First-principles data

Task: estimate the PBEsol, with HSE06's band energies result for barium selenide (BaSe$_{2}$) (space group C2/c) (remark: not converged).
Answer: τ$_{m}$ (electrons) 6 fs, electron weighted mobility μ$_{w}$ (mobility × DOS mass^(3/2)) 22 cm²/(V s) and ambipolar carrier mobility 7.0 cm²/(V s)

Q: What does PBEsol, with HSE06's band energies give for yttrium silver telluride (YAg$_{3}$Te$_{3}$) (space group R$\bar{3}$) (remark: not converged)?
A: The τ$_{m}$ (electrons) is 35 fs, the electron mobility along the highest-mobility axis (full matrix elements) is 310 cm²/(V s), the absolute value of the Seebeck coefficient S at n = 10¹⁸ cm⁻³ (n-type, same model) is 320 uV/K, the HSE06 electron DOS effective mass is 0.31 m0, the in-plane (basal) mobility of electrons in a uniaxial crystal is 140 cm²/(V s) and the electron weighted mobility μ$_{w}$ (mobility × DOS mass^(3/2)) is 34 cm²/(V s).